First-principles data

At the r2SCAN level, MgAg₇Zn₅ [Imm2, no. 44] shows a states at the Fermi level of 0.29 per eV per atom.
At the r2SCAN level, V₂WFe [Pmma, no. 51] shows a states at the Fermi level of 0.69 per eV per atom.
According to r2SCAN, Nb₃MoGa₂C₂ [P3m1, no. 156] has a states at the Fermi level of 0.40 per eV per atom.
According to r2SCAN, Fe₂CoSnC [Cmmm, no. 65] has a states at the Fermi level of 0.42 per eV per atom.
According to r2SCAN, Sc₅HfAg₄ [P4/mmm, no. 123] has a states at the Fermi level of 0.78 per eV per atom.
According to r2SCAN+rVV10, RhSnTe₄ [C2/m, no. 12] has a states at the Fermi level of 0.47 per eV per atom.
According to r2SCAN, WPd14Cu [P4/mmm] has a states at the Fermi level of 0.84 per eV per atom.
According to r2SCAN, Ca₃Rh [P6₃/m, no. 176] has a states at the Fermi level of 0.41 per eV per atom.
At the r2SCAN level, α′-Ag₃In [Pm3̄m, no. 221] shows a states at the Fermi level of 0.29 per eV per atom.
At the r2SCAN+rVV10 level, Y₆SbSe₅ [C2/m, no. 12] shows a states at the Fermi level of 0.43 per eV per atom.
At the r2SCAN level, Zr₅ZnAl₄ [P4/mmm, no. 123] shows a states at the Fermi level of 0.76 per eV per atom.
According to r2SCAN, Hf₂N [R3̄m, no. 166] has a states at the Fermi level of 0.44 per eV per atom.
At the r2SCAN level, MnRhPtGa [I-4m2] shows a states at the Fermi level of 0.16 per eV per atom.
At the r2SCAN level, Ba2Pd2Ga [Fdd2] shows a states at the Fermi level of 0.65 per eV per atom.
At the r2SCAN level, Rh₄Zn₃Al [P4/mmm, no. 123] shows a states at the Fermi level of 0.36 per eV per atom.
According to r2SCAN, LaScPd₄ [Cmcm, no. 63] has a states at the Fermi level of 0.35 per eV per atom.
According to r2SCAN, CaAu₈Al₂ [C2/m, no. 12] has a states at the Fermi level of 0.26 per eV per atom.
At the r2SCAN level, LaNiRu₂Ga₄ [R3̄m, no. 166] shows a states at the Fermi level of 0.56 per eV per atom.
At the r2SCAN level, Nb3Cr8Al [P3m1] shows a states at the Fermi level of 0.56 per eV per atom.
At the r2SCAN level, Ti₆NiS₂ [P6̄2m, no. 189] shows a states at the Fermi level of 0.46 per eV per atom.
According to r2SCAN, Ga₃Bi [P6₃/mmc, no. 194] has a states at the Fermi level of 0.40 per eV per atom.
According to r2SCAN, LaMg₅ [Cmmm, no. 65] has a states at the Fermi level of 0.62 per eV per atom.
According to r2SCAN, Cr2Pd8Si [Immm] has a states at the Fermi level of 0.67 per eV per atom.
According to r2SCAN, ZrWCr [Imma, no. 74] has a states at the Fermi level of 0.52 per eV per atom.